Simulation summary

Na2SrBr2Cl2 in C2/m by r2SCAN+rVV10 -> ΔHf -2.2 eV per atom
Sr2CrF8 in C2/m by r2SCAN+U -> ΔHf -3.5 eV per atom
La5Ru3Ge2 in I213 by r2SCAN meta-GGA -> ΔHf -0.6 eV per atom
Nb2RhAu2 in Immm by r2SCAN meta-GGA -> ΔHf -0.3 eV per atom
ordered Ba0.5Ca0.5Ga in Pnma by r2SCAN meta-GGA -> ΔHf -0.5 eV per atom
AcSbBr6 in C2/m by r2SCAN+rVV10 -> ΔHf -1.4 eV per atom
HfZrNiIr in F-43m by r2SCAN meta-GGA -> ΔHf -0.7 eV per atom
Hf2Rh5Pt in Pbam by r2SCAN meta-GGA -> ΔHf -0.9 eV per atom
Cs2TlCoF6 in Immm by r2SCAN+U -> ΔHf -2.5 eV per atom
Ba2SrCu2 in P4/mbm by r2SCAN meta-GGA -> ΔHf 0.0 eV per atom
GdTeCl in P4/nmm by r2SCAN+rVV10 -> ΔHf -2.1 eV per atom
Ir2ZrSi in Cmcm by r2SCAN meta-GGA -> ΔHf -1.0 eV per atom
Nb2W3Mo2 in R-3m by r2SCAN meta-GGA -> ΔHf -0.1 eV per atom
La12Cu5Bi in Immm by r2SCAN meta-GGA -> ΔHf -0.2 eV per atom
Zr10MnBi5 in I422 by r2SCAN meta-GGA -> ΔHf -0.4 eV per atom
Ni6SbSe2 in I4mm by r2SCAN meta-GGA -> ΔHf -0.2 eV per atom
ScMg2ZrCu2Au2 in P-4m2 by r2SCAN meta-GGA -> ΔHf -0.5 eV per atom
CaRhZn2 in Cmcm by r2SCAN meta-GGA -> ΔHf -0.4 eV per atom
NaCa2TcN4 in Pmn21 by r2SCAN meta-GGA -> ΔHf -0.8 eV per atom
Ba3Rh4Zn2 in C2/m by r2SCAN meta-GGA -> ΔHf -0.3 eV per atom
La2TiPd9 in P4/mmm by r2SCAN meta-GGA -> ΔHf -0.7 eV per atom
YNi6Pt6 in Immm by r2SCAN meta-GGA -> ΔHf -0.4 eV per atom
Co3Zn10 in Fmm2 by r2SCAN meta-GGA -> ΔHf -0.1 eV per atom
MgIr2Sn in P4/mmm by r2SCAN meta-GGA -> ΔHf -0.4 eV per atom
K3OsH7 in Fmm2 by r2SCAN meta-GGA -> ΔHf -0.3 eV per atom
Rb2Pb2(CO3)3 in I213 by r2SCAN meta-GGA -> ΔHf -1.7 eV per atom
Na2MnNpTe4 in P2/m by r2SCAN+rVV10 -> ΔHf -1.0 eV per atom
Rb3TeS2 in P-62m by r2SCAN+rVV10 -> ΔHf -1.0 eV per atom
Bi4(BO3)4(O2) in P-1 by r2SCAN meta-GGA -> ΔHf -1.7 eV per atom
Rh2FeSn in Fm-3m by r2SCAN meta-GGA -> ΔHf -0.3 eV per atom
gamma-Zr(H2PO4)(PO4)·2H2O by r2SCAN+rVV10 -> ΔHf -2.0 eV per atom [lab value: Zr(HPO4)2(H2O)2 (phase not stated): formation enthalpy = -3741.2 kJ/mol, or -2.0408 eV/atom (298 K)]
C7H8N2O4S in P-1 by r2SCAN+rVV10 -> ΔHf -0.3 eV per atom